First-principles data

With hybrid DFT (HSE06), we obtain for LiPbRhTh [F-43m] a calculated smallest direct gap of 1.41 eV.
Calculations on gallium selenide (GaSe) [C2/m] with HSE06+D3 yield a calculated smallest direct gap of 2.31 eV and a density of 4.90 g/cm³. Experimentally, GaSe (hexagonal, layered) has a density of 5.03 g/cm³. Experimentally, GaSe (mixed γ-ε) has a smallest direct gap of 2.13 eV (single crystal, 1.5 K, at zone centre, mixed γ-ε stacking, exciton series fit).
Calculations on LiMoSe2 [P-1] with hybrid DFT (HSE06) yield a calculated smallest direct gap of 1.30 eV.
Calculations on As2NaNiRb [Cmcm] with hybrid DFT (HSE06) yield a calculated smallest direct gap of 1.52 eV.
Calculations on Ag3La3Sb4 [I-43d] with hybrid DFT (HSE06) yield a calculated smallest direct gap of 0.90 eV.
With DFT (r2SCAN), we obtain for Cu2F6KRb [P4/mcc] a calculated smallest direct gap of 1.50 eV.
Calculations on Ag2GaInS4 [I-4] with r2SCANh yield a calculated smallest direct gap of 1.84 eV, a density of 4.77 g/cm³ and an E_hull (compound itself excluded from the hull) of 0 meV atom⁻¹.
With hybrid DFT (HSE06), we obtain for AlMg2O6Ta [R3] a calculated smallest direct gap of 6.41 eV, a density of 5.84 g/cm³ and an E_hull (compound itself excluded from the hull) of 48 meV atom⁻¹.